1. monoclinic InGaTe<sub>3</sub> (space group P2<sub>1</sub>/c, monoclinic): r2SCAN+rVV10 Te 5s PDOS per atom integrated over occupied states 1.7, occupied Te 5s band centre relative to the VBM -10.72 eV, Te 5p PDOS per atom integrated over occupied states 4.3, occupied Te 5p band centre relative to the VBM -2.25 eV
2. tetragonal ScZr<sub>9</sub>In<sub>2</sub> (space group P4/mmm, tetragonal): DFT-r2SCAN In 5p PDOS per atom integrated over occupied states 2.5, band center ε_5p − E<sub>F</sub> of occupied In states -2.30 eV
3. cubic MgSc<sub>2</sub>Te<sub>4</sub> (space group Fd-3m, cubic): r2SCAN+rVV10 Sc 3d PDOS per atom integrated over occupied states 1.6, Te 5s PDOS per atom integrated over occupied states 1.8, occupied Te 5s band centre relative to the VBM -10.61 eV, Te 5p PDOS per atom integrated over occupied states 4.9, occupied Te 5p band centre relative to the VBM -2.18 eV
4. hexagonal La<sub>2</sub>CuZnSi<sub>2</sub> (space group P-6m2, hexagonal): DFT-r2SCAN La 5d PDOS per atom integrated over occupied states 2.2, band center ε_5d − E<sub>F</sub> of occupied La states -2.21 eV, La 4f PDOS per atom integrated over occupied states 0.2, band center ε_4f − E<sub>F</sub> of occupied La states -1.71 eV, Cu 3d PDOS per atom integrated over occupied states 9.7, band center ε_3d − E<sub>F</sub> of occupied Cu states -3.31 eV
5. trigonal K<sub>3</sub>BiAs<sub>6</sub>Se<sub>12</sub> (space group P-3, trigonal): r2SCAN+rVV10 K 3p PDOS per atom integrated over occupied states 6.0, occupied K 3p band centre relative to the VBM -13.51 eV, Bi 6s PDOS per atom integrated over occupied states 2.0, occupied Bi 6s band centre relative to the VBM -10.11 eV, Bi 6p PDOS per atom integrated over occupied states 2.3, As 4s PDOS per atom integrated over occupied states 1.8
6. tetragonal LaIr<sub>4</sub>In<sub>6</sub> (space group I-42m, tetragonal): DFT-r2SCAN La 5d PDOS per atom integrated over occupied states 2.1, band center ε_5d − E<sub>F</sub> of occupied La states -2.33 eV, La 4f PDOS per atom integrated over occupied states 0.2, band center ε_4f − E<sub>F</sub> of occupied La states -1.30 eV, Ir 5d PDOS per atom integrated over occupied states 8.1, band center ε_5d − E<sub>F</sub> of occupied Ir states -2.17 eV
7. orthorhombic Y<sub>2</sub>NiSn<sub>6</sub> (space group Cmmm, orthorhombic): DFT-r2SCAN Sn 5p PDOS per atom integrated over occupied states 2.7, band center ε_5p − E<sub>F</sub> of occupied Sn states -3.03 eV
8. La2Zn4AlSi3 (space group P-4m2): DFT-r2SCAN Al 3p PDOS per atom integrated over occupied states 2.5, band center ε_3p − E<sub>F</sub> of occupied Al states -3.62 eV, Si 3p PDOS per atom integrated over occupied states 3.5, band center ε_3p − E<sub>F</sub> of occupied Si states -3.55 eV